Computed values

Within RPBE//rev-vdW-DF2, the reaction Ru(C2H5)Cp(CO)2* → RuCp(CO)2* + C2H5* on Ru(0001) precovered with 3.8 NH per nm² (1.59 nm² of surface per periodic cell) (remark: the reactant is unbound in this method, so this means little) is found to have an activation barrier from the adsorbed reactant of 0.77 eV.
the elementary step CH₂CCHC(CH₂)OH* + * → CH₂CCHC(CH₂)O* + H* on Mo(111) was studied in rev-vdW-DF2 (remark: this method missed its lab check), where its activation barrier from the adsorbed reactant equals 0.16 eV and its energy of the transition state relative to the gas-phase reactant equals -3.77 eV.